HfZrO4 (Pc), vacancy of O next to interstitial H, on the O site with 1 Hf + 2 Zr neighbours at a mean 2.11 Å, net spin 0 μB at charge -1 and 1 μB at charge -2, in a metastable form at charge -1 by r2SCAN (remark: such barriers missed their lab check, and real ones can be far lower) → classical capture barrier from the configuration-coordinate curves (electron capture at charge -1) 0.11 eV